DFT results

GAM predicts that the point defect As_Te in coloradoite (HgTe) (6.25% As) has a calculated occupied-unoccupied gap of 0.000 eV.
optB88-vdW predicts that tetragonal intermetallic Ta₈Ni (I4/mmm) has a calculated electronic band gap of 0.00 eV.
DFT-HSE06 gives a (001)-oriented tetragonal intermetallic WRh₂ surface (I4₁/amd) (11.5 Å film) (remark: doubtful: it includes the strain energy of another functional's geometry) a surface formation energy of 3.49 J m-2.
DFT-PBEsol gives YScSe2 (R3m) a formation energy from the elements of -1.78 eV atom⁻¹.